Simulation summary

Crystal	Case	Theory	Remark	Closest Ag···Ag contact within the cluster [angstrom]	Minimum distance to surface O atoms [angstrom]	net Bader charge of the cluster [e]	sum of the Hirshfeld spin moments of the cluster atoms [μ_B]	Cluster/support interaction energy with the isolated cluster kept at its adsorbed geometry (positive for attraction) [eV]
a 3-atom Ag cluster on bare rutile TiO2(110)	lowest flat-lying form	r2SCAN+rVV10	depends on the slab's thickness	2.65	2.35	0.82	0.0	3.03